Within PBEsol, BaCaIr2O8 in C2 is found to have a magnetization M of 0.17 μB/atom. A 2D form of DySI in Pmmn (2 layers) was studied in HSE06+D3(BJ) (remark: not the ground state), where its magnetization M equals 1.67 μB/atom. Within HISS, the (001) surface of FePt2 in I41/amd (17.2 Å film) is found to have a magnetization M of 1.31 μB/atom. CoPt2Pd2 in I4/mmm was studied in HSE06, where its magnetization M equals 0.69 μB/atom. Within PBEsol, a (110)-oriented surface of CoNi5 in P4/mmm (5.2 Å film) is found to have a magnetization M of 0.91 μB/atom. Within BEEF-vdW, FeBi2F8 in C2/m is found to have a magnetization M of 0.36 μB/atom. Within r2SCAN, a (100)-oriented surface of Rh4Ni5 in I4/mmm (7.7 Å film) is found to have a magnetization M of 1.00 μB/atom. Within HISS, CoNi3Cu10 in C2 is found to have a magnetization M of 0.15 μB/atom. A (10-11)-oriented surface of europium in P63/mmc (11.6 Å film) was studied in HSE06, where its magnetization M equals 7.75 μB/atom. Within HSE06, CoNi2B in Cmcm is found to have a magnetization M of 0.66 μB/atom. Within LDA+SOC, a (110)-oriented surface of MnCo4Pd in P2/m (4.4 Å film) is found to have a magnetization M of 1.84 μB/atom. Within PBEsol, a (11-20)-oriented surface of AuCoO2 in R-3m (4.3 Å film) is found to have a magnetization M of 0.46 μB/atom. Within r2SCAN, a (10-11)-oriented surface of Co3Ge2 in R-3m (12.5 Å film) is found to have a magnetization M of 0.76 μB/atom. TaMnNi6 in P4/mmm was studied in BEEF-vdW, where its magnetization M equals 0.56 μB/atom. Within LDA, UNI in P4/nmm is found to have a magnetization M of 0.67 μB/atom. Pt2Ni in I4/mmm was studied in HSE06, where its magnetization M equals 0.58 μB/atom.